DFT results

Compound, System, Functional, Remark, E⊥ of the departing fragment at 15.71 fs [eV], E⊥ of the departing fragment at 32.27 fs [eV], E⊥ of the departing fragment at 47.99 fs [eV], E⊥ of the departing fragment at 67.23 fs [eV], E⊥ of the departing fragment at 85.19 fs [eV], E⊥ of the departing fragment at 109.19 fs [eV]
"fluorinated monoclinic HfO2(-111), with 18.3 F per nm²", "recoil ejection of HfF from the surface, kick along the outward normal to the group HfF as a whole, which has 4 Hf-O and 4 Hf-F bonds to the surface and whose Hf lies 2.02 Å below the highest atom, 1.31 nm² cell at 0 K, one trajectory after a recoil of 12.42 eV, the departing fragment being the kicked atoms with any ligands that hung on them, less any that have broken away", r2SCAN molecular dynamics, "may be off, as the trajectory didn't conserve energy well", 11.27, 9.79, 8.66, 7.18, 5.48, 3.55